Simulation summary

monoclinic ordered Sc₀.₂₅In₀.₅Al₀.₂₅N in Pm, no. 6 / PBEsol / directionally averaged hole effective mass (harmonic mean) 0.476 m_0 / Voigt–Reuss–Hill shear modulus 58.27 GPa / Young's modulus (Voigt–Reuss–Hill average) 154.9 GPa / ν_H 0.329 / longitudinal sound velocity v_l (polycrystalline) 6.516 km s⁻¹ / S-wave velocity of the polycrystalline material 3.290 km s⁻¹
tetragonal Ba-Zn-Ga compound BaZn₃Ga in I4mm, no. 107, neutral Ga-site vacancy, 25-atom cell, chemical potentials of the pure elements / LDA (remark: doubtful: it includes the strain energy of another functional's geometry) / defect formation enthalpy ΔH_f 1.53 eV
PdAl2 in Fm-3m, Sc substituting for Al, 1 in 16 / r²SCAN-L / substitutional energy 0.06 eV
(101̄1) trigonal Ce₂O₂S surface in P3̄m1, no. 164, 12.1 Å thin film / PBEsol / E_vac − E_F 2.35 eV
rhombohedral molybdenum gallium carbide (Mo₂GaC) in R3m, no. 160, (112̄0) slab, 6.0 Å thin film / r2SCAN / nearest-neighbor distance averaged over all atoms 2.183 Å / geometric slab thickness excluding atomic radii 4.791 Å / minimum interatomic distance 1.977 Å
beryllium zinc sulfide (BeZnS₂), (010) film, approximately 12 Å in thickness, {10-10}-oriented in the parent hexagonal frame, selenium in place of the outermost sulfur / HSE06 / computed electronic band gap 3.72 eV
orthorhombic niobium palladium germanide (NbPdGe) in Pnma, no. 62 / LDA (remark: doubtful: it includes the strain energy of another functional's geometry) / E_f -0.53 eV atom⁻¹
CsVI3 in P63/mmc, neutral V vacancy, 30-atom cell / HSE06 (remark: not the ground state) / mean outward relaxation of the nearest neighbours around the defect 0.219 Å / maximum host-atom displacement 0.318 Å
Sr2NF in Fd-3m, (001) surface, 7.9 Å film / vdW-DF2 (remark: doubtful: it includes the strain energy of another functional's geometry) / E_surf 0.53 J m⁻²
orthorhombic W-Ru-Ir-Pt compound W₂Ru₄IrPt in Amm2, no. 38 / LDA / atomic volume 13.9 Å³/atom
tetragonal ordered Mg₀.₅Zn₀.₅O in P4/nmm, no. 129 / SevenNet-0 (machine-learned potential) / atomic volume 9.9 Å³/atom
tetragonal tribarium silicate in I4/mcm, no. 140, Zn substituting for Si, 1-in-4 replacement / HSE06 / computed widest DOS gap near the Fermi level E_F 3.929 eV / computed energy gap between occupied and unoccupied states 0.810 eV / total spin magnetic moment of the cell 2 Bohr magnetons / maximum spin magnetic moment on a single atom 0.435 Bohr magnetons